Calculated properties

r2SCAN meta-GGA predicts that Nb diffusion via vacancies in VN [No. 187] (on V's site, paired with a vacancy of V, rich limits set by the pure elements or spontaneous vacancies, ignoring other compounds) (remark: this method missed its lab check; diffusion in real samples may be far faster) has an activation energy of diffusion with equilibrium vacancies (V-rich) of 6.92 eV and an activation energy of diffusion with equilibrium vacancies (N-rich) of 4.21 eV.

HSE06 (relaxed in HSE06) predicts that interstitial hydrogen in amorphous SnO$_2$ (remark: a learned potential made the glass; the activation energy is too high, to judge by measurements on In-Ga-Zn oxides) has a standard deviation over samples of the long-range migration barrier from the deepest site (charge +1) of 0.19 eV.

r2SCAN meta-GGA gives an excess carbon atom in a-TiN (in one cell, at the highest saddle of the easiest endless path, with nearby atoms N 1.44, Ti 2.00, Ti 2.08, Ti 2.24, Ti 2.26, Ti 2.35 Å away, without zero-point energy) (remark: not checked against measurements; for H in metallic glasses such barriers are mostly above the measured ones; a learned potential made the glass) an activation energy of permeation (per atom, from diamond) of 3.28 eV.

HSE06 hybrid DFT gives a Ga vacancy near the interface of SiO2 on the polar faces of GaN (5.9 Å into the GaN from interface 1, the Ga face, (0001), of GaN against SiO2, at a site bonded to 4 N) (remark: one site in one model; this method missed its lab check) an isotropic N-14 hyperfine coupling of the atom with the most spin (charge state 0) of 12.3 MHz.

r2SCAN molecular dynamics predicts that the recoil ejection of H2O from the surface of reconstructed amorphous SiO$_2$ with free OH after addition of HCl at 2.8 per nm² (kick along the outward normal to the group H2O as a whole, which has no covalent bonds to the surface and whose O lies 0.83 Å below the highest atom, 1.45 nm² cell at 0 K, one trajectory after a recoil of 1.018 eV) (remark: may be off, as the trajectory didn't conserve energy well; a learned potential made the glass) has a kinetic energy of the H2O along the normal (at 16.3 fs) of 0.88 eV, a kinetic energy of the H2O along the normal (at 32.8 fs) of 0.84 eV, a kinetic energy of the H2O along the normal (at 49.3 fs) of 0.75 eV, a kinetic energy of the H2O along the normal (at 68.8 fs) of 0.65 eV, a kinetic energy of the H2O along the normal (at 88.3 fs) of 0.56 eV and a kinetic energy of the H2O along the normal (at 109.3 fs) of 0.46 eV.

DFT (PBEsol) predicts that a single Pd adatom at an A step (with a square microfacet) of Os(0001) has an energy at the step's foot relative to the terrace of -1.170 eV.

r2SCAN with semicore states predicts that an In atom (bonded to 6 O at 2.05 to 2.46 Å) in amorphous In2O3 (defect-free, quenched sample 7) (remark: such values missed their lab check, which had only other elements; a learned potential made the glass; the sign means little, as η is near 1) has a quadrupole coupling C_Q of ¹¹⁵In of -128 MHz.

r2SCAN+rVV10 predicts that the band of the symmetric Ti-O stretch of O bonded to three Ti (the higher in wavenumber of 2 such; one mode per cell) on TiN(111), with a full layer of O in the places of the next N (0.9 nm² cell) (remark: an idealized termination) has a mean length of the stretching bonds of 1.957 Å and a Cartesian force constant between the bond's two atoms (along the bond) of 3.6 eV/Å².

r2SCAN meta-GGA predicts that CuPd [No. 221] (in shear on (110) along [1-11], other stresses relaxed) has a stiffness of the softest long-wavelength acoustic wave (at 3.5% shear strain) of 13.8 GPa.

r2SCAN+rVV10//rev-vdW-DF2 predicts that the reaction Ru(EtCp)(dmpd)* → Ru(dmpd)* + (EtCp)* on Ru(0001) precovered with 7.5 NH per nm² (1.59 nm² cell, dmpd: 2,4-dimethylpentadienyl) (remark: the same calculation in rev-vdW-DF2 missed its lab check on clean surfaces' barriers; the layer has a lower arrangement that the search missed; DFT didn't follow the whole path) has an activation barrier from the adsorbed reactant of 1.84 eV and an energy of the transition state relative to the gas-phase reactant of 0.72 eV.

CCSD(T)//ωB97X-D3(BJ) predicts that the gas-phase dissociation CoCp(C2H4) → Co(C2H4) + Cp (remark: not checked against measurements; spin-contaminated; a ground state's spin is unsure) has a bond dissociation energy at 0 K of 4.31 eV.

r2SCAN molecular dynamics predicts that the recoil ejection of F from the surface of hydroxylated monoclinic HfO$_2$(-111) surface carrying 2.3 terminal and 2.3 bridging OH per nm², modified by F substitution of OH at 3.1 per nm² (kick along the outward normal to the F atom, which has 2 F-Hf bonds to the surface and lies 1.11 Å below the highest atom, 1.31 nm² cell at 0 K, one trajectory after a recoil of 8.337 eV) (remark: the fragment may still share charge with the slab where its flight was stopped) has a magnetic moment within the F's atomic spheres (at 5.99 fs) of 0.00 μB, a magnetic moment within the F's atomic spheres (at 12.68 fs) of 0.00 μB, a magnetic moment within the F's atomic spheres (at 19.1 fs) of 0.00 μB, a magnetic moment within the F's atomic spheres (at 27.88 fs) of 0.00 μB, a magnetic moment within the F's atomic spheres (at 36.88 fs) of 0.00 μB and a magnetic moment within the F's atomic spheres (at 47.38 fs) of 0.27 μB.

harmonic transition-state theory on rev-vdW-DF2 predicts that *MoCl$_5$ → *MoCl$_4$ + *Cl on CO*-precovered Mo(321), 7.2 CO* nm⁻² (1.11 nm² cell) (remark: this method missed its lab check on clean surfaces' barriers; the layer rearranges into a higher form than its reference, and a lower one may exist; any barrier to entering the layer is left out; may be too fast, as any rise to the separated fragments isn't counted) has a log10 of the reaction probability per collision from the gas (300 °C, if the layer doesn't block it) of 0.0.

r2SCAN meta-GGA gives an O atom (bonded to 4 Zn; 3.43 Å from the defect) at an O vacancy holding two H (charge +2; as one H on metal and a hydroxyl; the missing O was bonded to 2 Ga and 1 Zn; nearest metals Ga at 1.7 Å, Zn at 2.0 Å, Ga at 2.9 Å, Zn at 3.0 Å and Ga at 3.3 Å) in amorphous gallium zinc oxide with an atomic Ga:Zn ratio of 1:5 (remark: such values missed their lab check; a learned potential made the glass) a quadrupole coupling C_Q of ¹⁷O of 1.97 MHz and a field-gradient asymmetry η of 0.71.

DFT (PBEsol) predicts that polar orthorhombic (Pca21) Hf0.5Zr0.5O2 ((011) film at 0% biaxial strain, one quasi-random Hf16Zr16O64 cell, lowest unconstrained path found for polarization reversal in 32 formula units) (remark: not checked against measurements) has a switching barrier of 56.0 meV per formula unit.

B3LYP-D4/C-PCM with no outer waters predicts that aqueous [Au(C2H7NO)2(H2O)]³⁺ (square planar, singlet, ligand bound by 1 alcohol OH and 2 amine N, protonated at alcohol O and coordinated alcohol O; ligand, in any protonation state: ethanolamine) has a bond length from Au to the ligand's amine N of 2.040 Å, a bond length from Au to the ligand's alcohol OH of 2.059 Å and a bond length from Au to water of 2.039 Å.